Computed values

compound; space group; case; method; remark; density of states within about 0.2 eV of the Fermi level [states/eV per atom]
lanthanum indium carbide LaInC; P4/nmm; in the unit cell of LaInO; rMS-RPBEl; doubtful; 0.772